Simulation summary

## FeLiSi2O6 (C2/c, #15), substitutional Ge on the Fe site (Ge_Fe), site fraction 1/4
HSE06 results
remark: not the ground state; doubtful: two programs disagree under PBEsol
substitution energy: 1.01 eV

## Al4In2P5Sb (P3m1, #156), neutral Al vacancy (V_Al) (site 4 of 4), supercell size: 36 atoms
r2SCAN results
remark: doubtful: the moment doesn't fit the electron count, so bands are partly filled on this k-mesh
net spin moment of the cell: 2.111 μB
largest spin moment on one atom: 0.418 μB

## CaBi2O4 (Fdd2), (010) surface, 11.9 Å film
r2SCAN results
calculated band gap: 2.50 eV

## Hf3Mo2Pd (Cmmm), (010) surface, 13.7 Å film
r2SCAN results
surface energy: 2.61 J/m2

## (10-10)-oriented Sn2AuCo3 surface (P-3m1, #164), 11.2 Å thick film
HSE06 results
net moment: 0.89 μB/atom

## Al3Ga2PtSc3 (P-62m, #189), neutral Sc-on-Al antisite defect (Sc_Al), supercell size: 27 atoms
r2SCAN results
mean outward shift of the defect site's first shell of neighbours: 0.044 Å
largest shift of a host atom: 0.053 Å

## Cd2InSbO6 (R3), neutral Sb-on-Cd antisite (6-fold site), 30-atom cell, from the pure elements
HSE06 results
remark: doubtful: it includes the strain energy of another functional's geometry
defect formation energy: 1.90 eV

## Ca3MgO4 (Cmmm), In substituting for Mg, 1 in 4
TPSSh results
remark: doubtful: the run may have ended in a false, metastable or unconverged electronic or spin state
calculated widest gap near the Fermi level: 2.883 eV
calculated gap between filled and empty levels: 0.000 eV
net spin moment of the cell: 0.500 μB
largest spin moment on one atom: 0.170 μB

## Mg3Ga (Pm-3m), (111) surface, 7.5 Å film
r2SCAN results
work function: 3.89 eV

## NiPt (P3m1), (11-20) surface, 6.7 Å film
LDA results
density of states within about 0.2 eV of the Fermi level: 1.815 states/eV per atom
spin polarisation near the Fermi level: -51.39 %
largest spin moment on one atom: 0.864 μB

## Ba4SrAu2O8 (I4/mmm)
HSE06 results
calculated widest gap near the Fermi level: 2.795 eV
calculated gap between filled and empty levels: 2.795 eV

## (110)-oriented In2AuPd surface (Fm-3m, #225), 11.7 Å thick film
r2SCAN+rVV10 results
work function: 4.50 eV

## SrCa2N2 (P-3m1), P substituting for N, 1 in 12
r2SCAN results
lattice constant a: 4.025 Å
lattice constant c: 6.860 Å
mean distance from the doped site to its 7 nearest neighbours: 2.933 Å
change in volume per atom: 4.318 %

## Al3B4N7 (R3m, #160)
PBEsol+D3(BJ) results
calculated widest gap near the Fermi level: 2.991 eV
calculated gap between filled and empty levels: 2.991 eV

## NiCo4Si10 (I4/mmm, #139)
r2SCAN results
lattice constant a: 3.763 Å
lattice constant c: 26.62 Å

## (100)-oriented Ga2Pt2Ca surface (P4/nmm, #129), 4.1 Å thick film
r2SCAN+rVV10 results
remark: doubtful
density of states within about 0.2 eV of the Fermi level: 0.278 states/eV per atom

## Mg2LaNi9 (R-3m), neutral Mg vacancy, 36-atom cell
r2SCAN results
mean outward shift of the defect site's first shell of neighbours: -0.002 Å
largest shift of a host atom: 0.175 Å

## (100)-oriented CuPdSrGe2 surface (I-4m2, #119), 4.3 Å thick film
PBEsol results
surface energy: 1.00 J/m2

## AlIr2Mg2 (Immm, #71), neutral Ir vacancy (V_Ir), supercell size: 30 atoms
r2SCAN results
mean outward shift of the defect site's first shell of neighbours: 0.023 Å
largest shift of a host atom: 0.087 Å

## RhEuSi3 (I4mm, #107), neutral Eu vacancy (V_Eu), 25-atom supercell, elemental reference states
PBEsol results
defect formation energy: 4.48 eV

## MgCN2 (Pnma)
PET-MAD-S 1.6 (machine-learned potential) results
volume: 10.6 Å³/atom

## RhLiNa2Cl6 (R3, #146), neutral Rh self-interstitial (Rh_i), supercell size: 30 atoms
optB88-vdW results
net spin moment of the cell: 1 μB
largest spin moment on one atom: 1.357 μB

## (111)-oriented ReRb2I6 surface (Fm-3m, #225), 6.5 Å thick film
HSE12 results
remark: not the ground state
largest spin moment on one atom: 2.480 μB

## MoW3SSe7 (Pm, #6), substitutional As on the Se site (As_Se) (site 6 of 7), site fraction 1/14
rVV10 results
substitution energy: 1.36 eV